DFT results

Task: estimate the DFT-PBEsol result for Al4TeS3Se2 (Cm).
Answer: hole conductivity effective mass (directional harmonic mean) 0.592 m_e, isotropic shear modulus μ (Hill approximation) 16.48 GPa, Hill Young's modulus EH 41.19 GPa, maximum zone-centre phonon frequency ω_max of the modelled cell 477.5 cm⁻¹, formation energy referenced to the I41md phases of Al2S2Se and Al2Te2Se 4.811 meV/atom and Poisson's ratio from the Hill-averaged bulk and shear moduli 0.250